First-principles data

| Compound | Symmetry | System | Method | Remark | E_surf [J/m^2] | experiment |
|---|---|---|---|---|---|---|
| Zn3Mo2O9 | P2_1/m | (001) surface plane | DFT (r2SCAN) | - | 0.50 | - |
| Ba2Pt3Ge5 | Ibam | (021) surface | DFT (r2SCAN) | - | 0.77 | - |
| Ba3MoO6 | P2_1/c | (010) surface plane | r2SCAN+U | - | 0.66 | - |
| Co2Ge3O8 | Pmn2_1 | (010) surface plane | DFT (r2SCAN) | - | 0.96 | - |
| TiWN2 | P4/mmm | (001) surface plane | DFT (r2SCAN) | perhaps lowered by a distortion | 1.11 | - |
| C36 MgNi2 | - | (0001) surface plane | r2SCAN+rVV10 | - | 2.10 | - |
| Fe3Ir4 | I4/mmm | (001) surface plane | DFT (r2SCAN) | - | 2.92 | - |
| Zr3TiO8 | I-42m | (110) surface | r2SCAN+rVV10 | - | 1.82 | - |
| NdBrF2 | P21/m | (001) surface | r2SCAN+rVV10 | - | 0.38 | - |
| Zr4Pt2N | Fd-3m | (100) surface plane | r2SCAN+rVV10 | - | 2.35 | - |
| IrHgIn3 | Pm-3m | (310) surface plane | DFT (r2SCAN) | - | 0.80 | - |
| Fe21Al2B6 | Fm-3m | (110) surface plane | DFT (r2SCAN) | - | 2.50 | - |
| Sc2Ni3Be | P6_3/mmc | (10-10) surface plane, no spin | DFT (r2SCAN) | - | 1.95 | - |
| Li6In3Sn | P2_1/m | (001) surface plane | DFT (r2SCAN) | - | 0.51 | - |
| YMoN2 | P-1 | (-221) surface plane | DFT (r2SCAN) | - | 1.15 | - |
| Hg4Te3Se | P-4m2 | (113) surface plane | r2SCAN+rVV10 | - | 0.30 | - |
| P2Se5 | P2_1/c | (11-1) surface plane | r2SCAN+rVV10 | - | 0.18 | - |
| Pb2MoO5 | C2/m | (310) surface plane | DFT (r2SCAN) | - | 0.35 | - |
| HfSe | P-6m2 | (21-30) surface plane | r2SCAN+rVV10 | - | 1.91 | - |
| Pr4SnTe3 | I4/mmm | (001) surface plane | DFT (r2SCAN) | - | 0.51 | - |
| cubic ZrO2 | Fm-3m | (110) surface | r2SCAN+rVV10 | perhaps lowered by a distortion | 1.58 | ZrO2 (monoclinic, P21/c): mean surface energy = 2.9 J/m² (surface enthalpy, hydrated surface, averaged over facets, calorimetry on nanoparticles) |
| SnTe3 | P2_1/m | (100) surface plane | r2SCAN+rVV10 | - | 0.30 | - |
| Bi24V2O41 | P222 | (100) surface plane | DFT (r2SCAN) | - | 0.67 | - |
| Ti2NbO6 | P-31m | (2-1-11) surface plane | DFT (r2SCAN) | - | 0.96 | - |
| TbNb6Sn6 | P6/mmm | (10-10) surface | DFT (r2SCAN) | - | 1.68 | - |
| Sc2MgZn3 | P-3m1 | (11-20) surface | DFT (r2SCAN) | - | 1.35 | - |
| Y6FeSb2 | P-62m | (21-30) surface | r2SCAN+rVV10 | - | 1.12 | - |
| TiNb3N4 | Pm-3m | (110) surface plane | DFT (r2SCAN) | perhaps lowered by a distortion | 1.84 | - |
| bunsenite (NiO) | - | (100) surface plane | r2SCAN+U | - | 1.14 | - |
| HfCuGeAs | P4/nmm | (102) surface plane | DFT (r2SCAN) | - | 1.23 | - |
| AgHg2AlTe4 | I-4 | (105) surface | r2SCAN+rVV10 | perhaps lowered by a distortion | 0.38 | - |
| HfZr4N | C2/c | (301) surface plane | DFT (r2SCAN) | - | 1.97 | - |